Task: estimate the LDA result for As substituting for S (As$_\text{S}$) (next to 1 Cu) in Cu1 O1 S1 Sr1 (#6) (site fraction 1/8).
Answer: lattice parameter a 6.485 Å, lattice parameter b 3.282 Å, unit-cell parameter c 6.441 Å, mean shortest interatomic distance from the doping site 2.278 Å and relative change in volume per atom 0.071 %

Q: What does PBE+D3(BJ) give for a sheet of HfZrO4 (C2/m) (1 layer)?
A: The CBM depth below vacuum is 3.4 eV.

Task: estimate the optB86b-vdW+U result for the (100) surface of Nb1 O4 Ti1 (#65) (9.9-Å-thick slab) (remark: doubtful: it includes the strain energy of another functional's geometry).
Answer: surface formation energy 1.2 J/m²

Task: estimate the HSE06@PBE result for the (010) surface of Al1 As3 Ga1 In1 (#8) (6.2-Å-thick slab).
Answer: CBM depth below vacuum 4.6 eV